## the second intermediate in the aqueous cleavage of the Ge-Si bond of GeH(OH)2-SiH3 (a cluster model of SiGe) by HF2⁻ with NH4⁺, 3 further explicit waters, etchant at 1 mol/L, its parts already together, associative path; at this point: with the bond broken and a new group on the center
B3LYP-D4/C-PCM results
distance between the central Ge and the leaving Si: 4.306 Å
germanium–fluorine distance in the new bond: 1.804 Å
entering group–reaction centre–leaving group bond angle: 75 deg

## TS3 for H2O2 oxidation of the Ge–Si bond in Ge(SiH3)(OH)2–SiH3, a SiGe cluster model, in aqueous solution, no further explicit waters, etchant at 1 mol/L, multistep oxidation; at this point: Ge-Si breaks
B3LYP-D4/C-PCM results
distance between the central Ge and the leaving Si: 2.556 Å
modulus of the imaginary frequency ωi: 152 1/cm